{"compound": "Ba4Hf3SnO12", "space_group": "P4/mmm", "method": "r2SCAN", "ρ_calc [g/cm3]": 8.012, "average nearest-neighbor distance [angstrom]": 2.249, "cell parameter a [angstrom]": 4.171, "lattice parameter c [angstrom]": 16.62, "Sn-site bond length averaged over the 6 nearest neighbours [angstrom]": 2.073}